gaseous Ni(MeCp)(allyl), name: (allyl)(methylcyclopentadienyl)nickel | B2GP-PLYP-D3(BJ)//ωB97X-D3(BJ) (remark: not checked against measurements; the double hybrid and the other functionals disagree; spin-contaminated) | vertical ionisation energy (VIE) 7.74 eV | negative-ion vertical detachment energy 1.76 eV
oxygen vacancy in amorphous In–Zn–O (In:Zn = 1:1), simulation cell of 162 atoms, sample ID 7 | HSE06 (relaxed in HSE06) + transition-state theory with r²SCAN prefactors (remark: a learned potential made the glass; not checked against measurements; corrected for the glass's own relaxation) | effective activation energy of defect diffusion, charge state +2, 100 to 400 °C 1.35 eV | common logarithm of the pre-exponential diffusion constant D₀ in cm² s⁻¹, charge state +2, 100 to 400 °C -1.4
oxygen vacancy in amorphous In–Ga–O (In:Ga = 2:1), simulation cell of 180 atoms, sample ID 5 | DD-PBE0 (remark: a learned potential made the glass; not checked against measurements; corrected for the glass's own relaxation) | macroscopic migration barrier, highest saddle on the easiest long-range path minus deepest-site energy, q = +2 1.03 eV
quartz (SiO2) (space group #154), Fe replacing Si, lowest-energy configuration for each charge state | HSEsol (remark: the supercell may bias an open shell's anisotropy; not checked against measurements) | slope of defect formation energy vs. (001) biaxial tensile strain, charge state -1, Fermi level at VBM -61 meV/% | strain sensitivity of the defect formation energy under [100] uniaxial tensile stress, signed minimum over orientations (q = -1, Fermi level at VBM) -39 meV/% | max. dE_f/dε over orientations (uniaxial stress ∥ [100], tensile ε > 0, q = -1, EF = E_VBM) -4 meV/%
bare Co(0001), surface Co atom (bonded to 9 Co, and to C of the adsorbate; level with the adsorbate-free surface's top heavy atom; one of 6 alike) beside reacted Mo(CO)6 (split into C5MoO5 (on Co) and CO (on Co)), coverage 1.19 per nm² | PBEsol ΔSCF on r²SCAN+rVV10 geometries (remark: its lab check passed, but had no case like this; its calibration, in a metal, may not carry over; other products may be lower; about the mean of a spin-split line) | cobalt 2p3/2 electron binding energy below the Fermi level after calibration against a single experimental peak 778.18 eV
Mg2Ru5B4 (space group #55), relaxed using the r2SCAN functional, c the shortest axis and b the longest | HSE06 + Boltzmann transport with a constant mean free path (remark: not checked against measurements) | orbital contribution to the transverse MR ratio (3-axis avg., B·λ = 100 T·nm) 2.3 % | orbital contribution to the transverse MR ratio (3-axis avg., B·λ = 1000 T·nm) 50 % | orbital LMR at B × MFP = 100 T nm (mean of three axes) 0.76 % | orbital LMR at B × MFP = 1000 T nm (mean of three axes) 15 %
Hf(NEt2)4 adsorbed on bare W(110), coverage 0.67 per nm², intact | rev-vdW-DF2 (remark: the same calculation in r2SCAN+rVV10 missed its lab check) | adsorption energy (negative if bound) -2.61 eV
aqueous cleavage of the Si-N bond of Si(NH2)2-NH in the ring Si(NH2)2NH(SiH2NH) (a cluster model of silicon nitride) by HF with H3O⁺, 3 additional explicit water molecules, 1 M preassociated etchant, associative pathway | ωB97M-V/SMD//B3LYP-D4 (remark: this method missed its lab check) | electronic energy of the product complex relative to the isolated reactants -323.8 kJ mol⁻¹